1. Pb3CdSeTe3 in Cm, at 6 GPa: GFN1-xTB (tight binding) V/N 26.7 Å³/atom
2. RuFeP2 in P21/m, (001) biaxial strain, ε = +1%: PET-OMat-S (machine-learned potential) V/N 12.6 Å³/atom
3. MnAu2Al in Pmmm: PBEsol V/N 15.6 Å³/atom
4. ZrNbIr10 in C2/m: SCAN+rVV10 V/N 14.3 Å³/atom